Calculated properties

Within r2SCAN meta-GGA, 197Au Mössbauer spectroscopy of Fe4Pd5Au (space group P4/mmm) is found to have a nuclear quadrupole splitting of Au of 0.57 mm/s, a Vzz(Au) of 5.36 ×10²¹ V/m² and an EFG asymmetry (Au) of 0.00.
The 197Au Mössbauer spectrum of Sr2Pt4AuGe3 (space group P-4m2) was studied in r2SCAN meta-GGA, where its nuclear quadrupole splitting of Au equals 0.55 mm/s, its Vzz(Au) equals 5.21 ×10²¹ V/m² and its EFG asymmetry (Au) equals 0.00.
193Ir Mössbauer spectroscopy of Ni4IrSn (space group C2/m) was studied in r2SCAN meta-GGA, where its nuclear quadrupole splitting of Ir equals 0.50 mm/s, its Vzz(Ir) equals 2.96 ×10²¹ V/m² and its EFG asymmetry (Ir) equals 0.74.
Within r²SCAN+rVV10, 197Au Mössbauer spectroscopy of C5H5AuClOP (space group Fdd2) is found to have a nuclear quadrupole splitting of Au of -5.37 mm/s, a Vzz(Au) of -50.5 ×10²¹ V/m² and an EFG asymmetry (Au) of 0.10.
Within r2SCAN meta-GGA, 197Au Mössbauer spectroscopy of Au2Zn8In (space group C2/m) is found to have a nuclear quadrupole splitting of Au of -2.02 mm/s, a Vzz(Au) of -17.1 ×10²¹ V/m² and an EFG asymmetry (Au) of 0.84.
197Au Mössbauer spectroscopy of Sr2Ag2Au (space group C2/m) was studied in r2SCAN meta-GGA, where its nuclear quadrupole splitting of Au equals 1.70 mm/s, its Vzz(Au) equals 15.7 ×10²¹ V/m² and its EFG asymmetry (Au) equals 0.37.
The 193Ir Mössbauer spectrum of Y8IrIn2 (space group C2/m) was studied in r2SCAN meta-GGA, where its nuclear quadrupole splitting of Ir equals -1.93 mm/s, its Vzz(Ir) equals -12.2 ×10²¹ V/m² and its EFG asymmetry (Ir) equals 0.36.
Within r2SCAN meta-GGA, the 197Au Mössbauer spectrum of HfTi2AuN (space group P4/mmm) is found to have a nuclear quadrupole splitting of Au of 0.23 mm/s, a Vzz(Au) of 2.19 ×10²¹ V/m² and an EFG asymmetry (Au) of 0.00.
Within r²SCAN+rVV10, 197Au Mössbauer spectroscopy of CuAuBi (space group P-3m1) is found to have a nuclear quadrupole splitting of Au of -0.94 mm/s, a Vzz(Au) of -8.83 ×10²¹ V/m² and an EFG asymmetry (Au) of 0.00.
The 193Ir Mössbauer spectrum of TmIrGe (space group Pnma) was studied in r2SCAN meta-GGA, where its nuclear quadrupole splitting of Ir equals 2.49 mm/s, its Vzz(Ir) equals 14.0 ×10²¹ V/m² and its EFG asymmetry (Ir) equals 1.
193Ir Mössbauer spectroscopy of Hf3Ir2In3 (space group P-62m) was studied in r2SCAN meta-GGA, where its nuclear quadrupole splitting of Ir equals 3.28 mm/s, its Vzz(Ir) equals 21.3 ×10²¹ V/m² and its EFG asymmetry (Ir) equals 0.00.
197Au Mössbauer spectroscopy of Ag3Au2Zn3 (space group Pmmm) was studied in r2SCAN meta-GGA, where its nuclear quadrupole splitting of Au equals -0.77 mm/s, its Vzz(Au) equals -6.50 ×10²¹ V/m² and its EFG asymmetry (Au) equals 0.84.
197Au Mössbauer spectroscopy of BaAu2In (space group R-3m) was studied in r2SCAN meta-GGA, where its nuclear quadrupole splitting of Au equals 2.67 mm/s, its Vzz(Au) equals 25.2 ×10²¹ V/m² and its EFG asymmetry (Au) equals 0.00.
Within r2SCAN meta-GGA, 193Ir Mössbauer spectroscopy of Nb4Ru4Ir (space group I4/mmm) is found to have a nuclear quadrupole splitting of Ir of -1.27 mm/s, a Vzz(Ir) of -8.22 ×10²¹ V/m² and an EFG asymmetry (Ir) of 0.00.
Within r²SCAN+rVV10, 197Au Mössbauer spectroscopy of AuGeSb2 (space group I-42d) is found to have a nuclear quadrupole splitting of Au of 0.87 mm/s, a Vzz(Au) of 8.22 ×10²¹ V/m² and an EFG asymmetry (Au) of 0.00.
The 193Ir Mössbauer spectrum of YRhIrGe2 (space group I-4m2) was studied in r2SCAN meta-GGA, where its nuclear quadrupole splitting of Ir equals -0.53 mm/s, its Vzz(Ir) equals -3.43 ×10²¹ V/m² and its EFG asymmetry (Ir) equals 0.00.